With RPBE, we obtain for Be diffusion along the coincidence interface of Rh(111) with Ti-terminated TiN(111) (matched at 16:13 surface cells, rotated by 13.9°, TiN strained by -0.4% and -0.4%) (remark: the same calculation in r2SCAN missed its lab check; an idealized interface; metastable, as the host can rebuild around the defect) an energy of the Be_Rh–V_Rh pair relative to the most stable Be state there of 1.34 eV.